Computed values

NiAs-type PtBi in P63/mmc
functional: PET-OMat-S (machine-learned potential)
formation enthalpy: -0.26 eV/atom

WMo3S7Se in P3m1
functional: r²SCAN
remark: doubtful: it includes the strain energy of another functional's geometry
formation enthalpy: -0.92 eV/atom

chalcopyrite As₂CdSi
functional: optB88-vdW
formation enthalpy: -0.10 eV/atom
measured: formation enthalpy = -74.5 kJ/mol

BIN₂Sr₂ in R3̄m
functional: PBE
formation enthalpy: -1.51 eV/atom

VZr₂NbSi₄ (vanadium zirconium niobium silicide) in Pmmm
functional: PBE
formation enthalpy: -0.39 eV/atom

L12 MnNi₃ in Pm3̄m
functional: vdW-DF-cx
remark: doubtful: it includes the strain energy of another functional's geometry
formation enthalpy: -0.06 eV/atom

CuAlO₂ (copper aluminum oxide) in P3m1
functional: r²SCAN
formation enthalpy: -1.85 eV/atom

Cu₂NiSnS₄ (copper nickel tin sulfide) in I4̄2m
functional: MACE-MPA-0 (machine-learned potential)
formation enthalpy: -0.33 eV/atom